formula & space group & measured & theory & r2SCAN high-frequency relative permittivity \\
\hline
Te6ICl2 & No. 12 & - & DFT-r2SCAN & 10.11 \\
TiP2S6 & No. 43 & - & DFT-r2SCAN & 5.55 \\
LuLiSi2O6 & No. 15 & - & DFT-r2SCAN & 2.85 \\
HgNa4Sb2 & No. 166 & - & DFT-r2SCAN & 6.30 \\
magnesium bromide chloride (MgBrCl) & No. 14 & - & DFT-r2SCAN & 3.03 \\
chalcopyrite ZnSiP2 & I-42d & electronic permittivity 9.6 (in the basal plane) & DFT-r2SCAN & 9.47 \\
Lu2NaPS2 & No. 166 & - & DFT-r2SCAN & 7.08 \\
BeLiRbF4 & No. 33 & - & DFT-r2SCAN & 1.85 \\
lithium tetrafluoroaurate (LiAuF4) & No. 15 & - & DFT-r2SCAN & 2.54 \\
indium niobate (InNbO4) & No. 13 & - & DFT-r2SCAN & 4.83 \\
MgSeO4 & Cmcm & - & DFT-r2SCAN & 2.82 \\
Li2NaSb & No. 225 & - & DFT-r2SCAN & 7.73 \\
HgCl & I4/mmm & - & DFT-r2SCAN & 4.88 \\
baddeleyite-type hafnium oxide & - & HfO2 (phase not stated): electronic permittivity 4 (refractive index squared) & DFT-r2SCAN & 4.54 \\
GaAgSiS4 & No. 82 & - & DFT-r2SCAN & 5.53 \\
BeScO5H5 & No. 9 & - & DFT-r2SCAN & 2.79 \\